Computed values

formula & symmetry & case & functional & remark & result \\
\hline
perovskite SrTiO3 with 2 Sc substituting for Ti and 1 O vacancy per 4 formula units & - & minimum-energy configuration among those sampled, fully optimized, Cm symmetry, a ≤ b ≤ c in pseudocubic notation & LDA & the same calculation in r2SCAN+rVV10 missed its lab check; the cell is polar, so this may be a frozen ferroelectric's response; omits the quantum motion that keeps real SrTiO3 non-polar & soft-mode frequency along a 176 cm-1; soft-mode frequency along b 73 cm-1; soft-mode frequency along c 116 cm-1; soft-mode share of the ionic permittivity along a 0.25; soft-mode share of the ionic permittivity along b 0.11; soft-mode share of the ionic permittivity along c 0.23 \\
Mo(N(CH3)2)4* → Mo(CH3NCH2)(N(CH3)2)3* + H* on Si-precovered Mo(110) (11.4 Si/nm²) & - & periodic surface cell of 1.75 square nanometres & rev-vdW-DF2 & - & C-H distance in the transition state (breaking bond) 1.53 Å; magnitude of the transition state's imaginary frequency (rigid slab) 610 cm-1; net Bader charge on the adsorbate in the transition state 0.30 e; zero-point correction to the forward barrier -0.16 eV \\
CH3-terminated α-cristobalite SiO2(101) (4.9 Si-CH3/nm²) & - & C atom (in CO2; bonded to 2 O, and to C of the surface) of reacted CO2 (turned into C2H3O2 (with CH3 from the slab, on Si)), surface coverage 0.61 nm⁻² & r2SCAN on r2SCAN+rVV10 geometries & other products may be lower & Bader charge of C (ground state) 1.58 e \\
amorphous TiO2 with 4.1 OH per nm² & - & reaction O-H* + MoO2(acac)2 → O-MoO(OH)(acac)2* (MoO2(acac)2 = bis(acetylacetonato)dioxomolybdenum), 1.46 nm² cell & r2SCAN+rVV10 & this method missed its lab check on barriers; a higher saddle may lie on the way; a lower path may exist; a lower, reacted state exists; one patch of a glass that a learned potential made & activation barrier (from the adsorbed state) 1.19 eV \\
m-ZrO2 & - & mercury atom occupying a zirconium lattice site (HgZr), total spin moment of 1 μB in the -3 charge state and 0 μB in the -4 charge state & HSE06 & one charge is never the lowest (negative U); it has rearranged away from the named sites; such values missed their lab check & relaxation energy (charge -3, from the geometry of charge -4) 1.34 eV; Huang Rhys factor (charge -3, from the geometry of charge -4) 89; effective phonon energy (charge -3, along the -3/-4 configuration coordinate) 12 meV; relaxation energy (charge -4, from the geometry of charge -3) 1.55 eV; Huang Rhys factor (charge -4, from the geometry of charge -3) 75; effective phonon energy (charge -4, along the -3/-4 configuration coordinate) 18 meV \\
restructured clean β-Ga2O3(010) after a surface hydrogen uptake of 2.9 atoms nm⁻² & - & reaction H(g) → H(surface), in-plane supercell area: 1.37 nm2 & RPBE//r2SCAN+rVV10 & not checked against measurements; a rebuilt layer, which a real surface needn't reach & mean reaction energy (from zero up to this coverage) -2.72 eV \\
AlN(10-10), with one NH2 on each top Al and one H on each top N & - & reaction N-H* + N-AlEt2* → (N)2AlEt* + C2H6 (later ligand exchange; following N-H* + AlEt3 → N-AlEt2* + C2H6; the grafted Al is bonded to one N and one NH2 of the surface), 0.93 nm² cell & transition-state theory on HSE06-D3(BJ)//r2SCAN+rVV10 & r2SCAN+rVV10 missed its lab check on barriers; a higher saddle may lie on the way; a lower path may exist & log10 of the rate constant of crossing the barrier in s⁻¹ (100 °C) -5.2; log10 of the rate constant of crossing the barrier in s⁻¹ (200 °C) -1.4; log10 of the rate constant of crossing the barrier in s⁻¹ (300 °C) 1.1; log10 of the rate constant of crossing the barrier in s⁻¹ (400 °C) 2.8 \\
low-density non-crystalline InGaZnO4 (mass density 4.75 g/cm³) & - & H atom (of a hydroxyl; nearest O at 0.973 and 2.43 Å; its O has Ga at 1.92 Å (which has 4 O), In at 2.15 Å (5 O)) at interstitial H (charge +1; as a hydroxyl; nearest metals Ga at 2.6 Å, In at 2.8 Å, Ga at 2.9 Å, Zn at 3.0 Å and Zn at 3.4 Å) & r2SCAN & such values missed their lab check, which had only other elements; a learned potential made the glass & quadrupole coupling C_Q of ²H 0.277 MHz; field-gradient asymmetry η 0.03 \\
gas-phase reaction AlH2F → AlHF + H & - & - & ωB97M(2)//PBE0-D3(BJ) & not checked against measurements & reaction enthalpy at 298 K 354.5 kJ/mol \\
dissociation of adsorbed SiClF2 into SiF2* and Cl* on Si-terminated t-MoSi2(112) (tetragonal) & - & - & r2SCAN+rVV10//rev-vdW-DF2 & not checked against measurements & reaction energy (each species adsorbed separately) -0.20 eV \\
HfO2 (polar orthorhombic Pca2₁) doped with Sm on 6.25% of the cation sublattice and charge-balanced by vacancies on 1.56% of O sites & - & σ = 0, single SQS configuration, Hf30Sm2O63 & PBEsol & not checked against measurements & mean optical permittivity 5.09 \\
B-doped layered hexagonal GaN (4.17% of cation sites, layers held flat) & - & lattice-matched in plane to wurtzite (0001), biaxially strained by -1%, one SQS supercell (Ga46B2N48) & r2SCAN+rVV10 & not checked against measurements & lattice constant a 3.119 Å; lattice constant c 5.263 Å \\
zinc-blende GeSi & - & manganese atom occupying a silicon lattice site (MnSi) & r2SCAN with HSE06 band edges & this method missed its lab check on levels & zero phonon line (hole capture at charge -1) 0.57 eV; relaxation energy (hole capture at charge -1) 0.10 eV; mean phonon energy (hole capture at charge -1) 31 meV; lower bound on the Huang Rhys factor (hole capture at charge -1) 3.2; classical barrier to nonradiative capture (hole capture at charge -1) 0.58 eV; emission width at 300 K (hole capture at charge -1) 0.18 eV \\
LaRh2B2C & I4/mmm, no. 139 & r2SCAN-relaxed structure & PBEsol & - & ballistic conductance per area (across the (001) plane) 0.473 ×10¹⁵ S/m²; ballistic conductance per area (across the (100) plane) 0.601 ×10¹⁵ S/m²; ballistic conductance per area (across the (110) plane) 0.577 ×10¹⁵ S/m²; ballistic conductance per area (across the (101) plane) 0.579 ×10¹⁵ S/m²; ballistic conductance per area (across the (111) plane) 0.571 ×10¹⁵ S/m² \\
amorphous In-Ga-Zn oxide (In:Ga:Zn = 10:1:1) & - & O atom (neighbours In at 2.11 Å (which has 6 O), In at 2.12 Å (4 O), Zn at 2.13 Å (4 O), In at 2.28 Å (3 O); 3.35 Å from the defect) at an O vacancy (charge 0; the missing O was bonded to 3 In; nearest metals In at 1.3 Å, In at 1.9 Å, In at 2.5 Å, In at 3.6 Å and In at 3.6 Å), 1 eV broadening, energy scale calibrated to ZnO's measured peak & LAK with a full core hole on r2SCAN geometries & not checked against measurements; a learned potential made the glass; includes a lasting rearrangement of the glass & peak cross-section of the O K-edge absorption (1st of 2 peaks) 1.08 Mb; peak cross-section of the O K-edge absorption (2nd of 2 peaks) 0.67 Mb \\
Ti(OiPr)4 adsorbed on Ru(0001), with a quarter layer of O in hcp hollows (2×2) & - & molecularly adsorbed at 0.57 per nm² & r2SCAN+rVV10 & - & shortest bond from adsorbate O to surface Ru 2.10 Å; shortest bond from adsorbate Ti to surface O 2.02 Å; shortest bond from adsorbate H to surface Ru 1.93 Å; largest change in Ti-O bond length on adsorption 0.229 Å; largest change in C-H bond length on adsorption 0.061 Å; largest change in C-O bond length on adsorption -0.042 Å \\